Simulation summary

With PBEsol, we obtain for Na2MgH4 (I4/mmm) a density of 1.436 g/cm³, a mean distance to the nearest neighbour of 2.017 Å, a lattice constant a of 3.779 Å, a lattice constant c of 12.04 Å and a mean distance from the Mg site to its 6 nearest neighbours of 1.920 Å.
With HSE06+D3, we obtain for Y2H2FBr3 (P3m1) a density of 4.596 g/cm³, a mean distance to the nearest neighbour of 2.465 Å, a lattice constant a of 3.734 Å, a lattice constant c of 13.12 Å and a mean distance from the Y site to its 3 nearest neighbours of 2.156 Å.
With PBEsol, we obtain for Ta2MnAu9 (P4/mmm) a density of 17.75 g/cm³, a lattice constant a of 4.152 Å and a mean distance from the Ta site to its 12 nearest neighbours of 2.891 Å.
With PBEsol, we obtain for UPdAs2 (P4/nmm) a density of 11.31 g/cm³, a mean distance to the nearest neighbour of 2.742 Å, a lattice constant a of 3.944 Å, a lattice constant c of 9.326 Å and a mean distance from the As site to its first shell of neighbours of 2.799 Å.
With r2SCAN, we obtain for Ga2AlB2P5 (R3m) (R3m order with 36% unlike pairs) a density of 3.393 g/cm³, a mean distance to the nearest neighbour of 2.133 Å, a lattice constant a of 3.602 Å and a lattice constant c of 89.58 Å.
Calculations on Cd3GeO (Pm-3m) with r2SCAN yield a density of 7.432 g/cm³, a mean distance to the nearest neighbour of 2.472 Å, a lattice constant a of 4.565 Å and a mean distance from the Cd site to its 2 nearest neighbours of 2.283 Å.
Calculations on Ru2RhAgAl6 (Amm2) with r2SCAN yield a density of 6.774 g/cm³, a mean distance to the nearest neighbour of 2.570 Å, a lattice constant a of 4.421 Å, a lattice constant b of 4.423 Å, a lattice constant c of 14.41 Å and a mean distance from the Rh site to its 14 nearest neighbours of 2.837 Å.
With r2SCAN, we obtain for cobalt monotelluride (I4/m) a density of 8.078 g/cm³, a mean distance to the nearest neighbour of 2.501 Å, a lattice constant a of 9.079 Å, a lattice constant c of 3.721 Å and a mean distance from the Co site to its 7 nearest neighbours of 2.550 Å. Experimentally, CoTe (hexagonal, P63/mmc) has a density of 8.8 g/cm³ (298 K).
Calculations on Lu2NiO4 (Fmmm) with HSE06 yield a density of 9.697 g/cm³, a mean distance to the nearest neighbour of 2.001 Å, a lattice constant a of 5.302 Å, a lattice constant b of 5.302 Å, a lattice constant c of 11.52 Å and a mean distance from the Lu site to its 9 nearest neighbours of 2.519 Å.
Calculations on CaCoIn (Pnma) with r2SCAN (remark: doubtful: a missing or small moment may come from starting with too little spin, or none) yield a density of 5.731 g/cm³, a mean distance to the nearest neighbour of 2.776 Å, a lattice constant a of 7.212 Å, a lattice constant b of 4.307 Å, a lattice constant c of 7.978 Å and a mean distance from the Co site to its 9 nearest neighbours of 2.893 Å.
Calculations on TaNbNi (P4/nmm) with r2SCAN yield a density of 11.89 g/cm³, a mean distance to the nearest neighbour of 2.667 Å, a lattice constant a of 3.210 Å, a lattice constant c of 9.009 Å and a mean distance from the Ni site to its 14 nearest neighbours of 2.817 Å.
With r2SCAN, we obtain for Hf2Pt2GaBi (Cm) a density of 13.53 g/cm³ and a mean distance to the nearest neighbour of 2.655 Å.
With r2SCAN, we obtain for NbPtNi2Al4 (R3m) a density of 7.708 g/cm³, a mean distance to the nearest neighbour of 2.498 Å, a lattice constant a of 4.128 Å, a lattice constant c of 22.48 Å and a mean distance from the Nb site to its 14 nearest neighbours of 2.912 Å.
With r2SCAN, we obtain for CsRbO2 (C2/c) a density of 4.270 g/cm³, a mean distance to the nearest neighbour of 2.183 Å, a lattice constant a of 7.346 Å, a lattice constant b of 7.531 Å, a lattice constant c of 7.070 Å and a β of the conventional cell of 95.31 °.
With r2SCAN, we obtain for Ba2Co3P3 (Immm) a density of 5.432 g/cm³, a mean distance to the nearest neighbour of 2.473 Å, a lattice constant a of 3.900 Å, a lattice constant b of 3.991 Å, a lattice constant c of 42.77 Å and a mean distance from the Co site to its first shell of neighbours of 2.328 Å.
Calculations on CsLaSi2O6 (P4/mmm) with r2SCAN yield a density of 6.490 g/cm³, a mean distance to the nearest neighbour of 2.029 Å, a lattice constant a of 3.834 Å, a lattice constant c of 7.380 Å and a mean distance from the Si site to its 6 nearest neighbours of 1.901 Å.
With r2SCAN, we obtain for V6CrGe (Pm-3) (-1.2% uniaxial strain along [001]) a density of 6.887 g/cm³, a mean distance to the nearest neighbour of 2.359 Å, a shortest distance from V to its first shell of neighbours of 2.250 Å, a longest distance from V to its first shell of neighbours of 2.886 Å and a mean transverse strain of 0.340 %.
Calculations on Ca5Te4Se (C2/m) with r2SCAN yield a density of 4.191 g/cm³, a mean distance to the nearest neighbour of 3.105 Å, a lattice constant a of 14.79 Å, a lattice constant b of 4.452 Å, a lattice constant c of 10.93 Å and a β of the conventional cell of 119.5 °.
With HSE06, we obtain for Ba3ScAlO6 (Cmmm) a density of 5.606 g/cm³, a mean distance to the nearest neighbour of 2.133 Å, a lattice constant a of 5.649 Å, a lattice constant b of 21.54 Å and a lattice constant c of 5.647 Å.
With r2SCAN, we obtain for CdZn4Se5 (I4/mmm) a density of 6.456 g/cm³, a mean distance to the nearest neighbour of 2.626 Å, a lattice constant a of 3.833 Å, a lattice constant c of 26.91 Å and a mean distance from the Cd site to its 6 nearest neighbours of 2.751 Å.
Calculations on MnRh2SO8 (P2/m) with r2SCAN yield a density of 6.186 g/cm³, a mean distance to the nearest neighbour of 1.778 Å, a lattice constant a of 4.317 Å, a lattice constant b of 5.819 Å, a lattice constant c of 4.497 Å and a β of the conventional cell of 90.82 °.
With r2SCAN, we obtain for AgCu2Sn4 (C2/m) a density of 7.981 g/cm³, a mean distance to the nearest neighbour of 2.777 Å, a lattice constant a of 12.93 Å, a lattice constant b of 4.276 Å, a lattice constant c of 5.576 Å and a β of the conventional cell of 106.6 °.
With r2SCAN, we obtain for LiTiPtGa (P4_2/mmc) a density of 9.180 g/cm³ and a mean distance to the nearest neighbour of 2.706 Å.
With PBEsol, we obtain for Hg3Mg3SSe5 (P3m1) a density of 5.643 g/cm³, a mean distance to the nearest neighbour of 2.584 Å, a lattice constant a of 4.256 Å, a lattice constant c of 20.66 Å and a mean distance from the Mg site to its 4 nearest neighbours of 2.579 Å.
Calculations on TaW6 (C2/m) with r2SCAN yield a density of 18.79 g/cm³, a mean distance to the nearest neighbour of 2.735 Å, a lattice constant a of 18.32 Å, a lattice constant b of 4.507 Å, a lattice constant c of 2.762 Å and a β of the conventional cell of 95.75 °.
Calculations on FePtAgCu (I-4m2) with PBEsol yield a density of 12.77 g/cm³, a mean distance to the nearest neighbour of 2.652 Å, a lattice constant a of 3.920 Å, a lattice constant c of 7.147 Å and a mean distance from the Ag site to its 12 nearest neighbours of 2.692 Å.
With r2SCAN, we obtain for Pd7AuIn4 (P-6m2) a density of 11.39 g/cm³, a mean distance to the nearest neighbour of 2.696 Å, a lattice constant a of 4.560 Å, a lattice constant c of 11.34 Å and a mean distance from the Pd site to its first shell of neighbours of 2.928 Å.
With r2SCAN, we obtain for Pd5AuP (P4/mmm) a density of 11.73 g/cm³, a mean distance to the nearest neighbour of 2.515 Å, a lattice constant a of 3.936 Å, a lattice constant c of 6.946 Å and a mean distance from the P site to its 8 nearest neighbours of 2.407 Å.
Calculations on HfTiAu2Cu2In2 (I-4) with r2SCAN yield a density of 11.50 g/cm³, a mean distance to the nearest neighbour of 2.808 Å, a lattice constant a of 6.153 Å, a lattice constant c of 14.91 Å and a mean distance from the Au site to its 11 nearest neighbours of 2.909 Å.
Calculations on MnNiCu5 (Cm) with PBEsol (remark: not the ground state) yield a density of 8.976 g/cm³, a mean distance to the nearest neighbour of 2.489 Å, a lattice constant a of 8.375 Å, a lattice constant b of 2.550 Å, a lattice constant c of 7.503 Å and a β of the conventional cell of 95.19 °.
With r2SCAN, we obtain for Ca3AsClBr2 (P4/mmm) a density of 3.201 g/cm³, a mean distance to the nearest neighbour of 2.918 Å, a lattice constant a of 5.836 Å, a lattice constant c of 5.946 Å and a mean distance from the Ca site to its 6 nearest neighbours of 2.937 Å.
Calculations on In2Ga5P7 (R3m) with r2SCAN yield a density of 4.335 g/cm³, a mean distance to the nearest neighbour of 2.389 Å, a lattice constant a of 3.942 Å, a lattice constant c of 67.91 Å and a mean distance from the P site to its 4 nearest neighbours of 2.419 Å.